Calculated properties

clean anatase TiO2(101), surface Ti atom (bonded to 5 O, and to Cl of the adsorbate; 0.8 Å below the adsorbate-free surface's top heavy atom; one of 3 alike) beside intact adsorbed HfCl4, θ = 0.86 nm⁻² by HSE06 ΔSCF on r2SCAN+rVV10 geometries (remark: its lab check passed, but had no case like this; less sure, as electrons probably drifted into a level that the hole pulls down; less sure for a transition metal in a compound) → core-level Ti 2p3/2 binding-energy shift (relative to the substrate's own line) -0.03 eV